Calculated properties

PBEsol predicts that wurtzite GaN doped with 25% Sc on the cation sites ((0001) film, in-plane biaxial strain -3%, a single quasi-random Ga36Sc12N48 configuration) (remark: not checked against measurements) has a unit-cell edge length a of 3.170 Å and a c-axis length of 5.333 Å.